When the vacancy–tungsten complex (VO–WHf) in ordered Hf0.5Zr0.5O2 [Pc] (polar orthorhombic phase, Hf and Zr in alternate (001) planes, charge +1, spin 1/2, on the O site with 2 Hf and 2 Zr at a mean 2.19 Å, about C1 symmetry, nucleus: W with 6 O at 1.94 to 2.16 Å, part of the defect and with the most spin) is calculated with PBEsol on HSE06 geometries (remark: transition-metal guests' couplings missed their lab check; much of the isotropic part may be the PAW potential's error; the PAW potential made test molecules' isotropic parts too large; the orbital term is left out, and may be large; the isotropic part lacks core polarization), the isotropic ¹⁸³W hyperfine coupling a is -90.7 MHz. We ran HSE on the tungsten–silicon complex (WHf–SiHf) in monoclinic hafnia (charge 0, spin 1, about C1 symmetry, nucleus: W with 7 O at 2.03 to 2.36 Å, part of the defect and with the most spin) (remark: transition-metal guests' couplings missed their lab check; much of the isotropic part may be the PAW potential's error; the PAW potential made test molecules' isotropic parts too large; the orbital term is left out, and may be large; the isotropic part lacks core polarization; in a test radical the isotropic part was over 25% off the all-electron value) and found that its isotropic ¹⁸³W hyperfine coupling a is -149 MHz.